{"formula": "InGaZnO4 (amorphous, low density, 5.24 g/cm³)", "case": "Zn atom (bonded to 4 O at 1.90 to 2.07 Å), defect-free, quenched sample 4", "xc": "r²SCAN with semicore states", "remark": "such values missed their lab check; a learned potential made the glass", "quadrupole coupling C_Q of ⁶⁷Zn [MHz]": 16.4}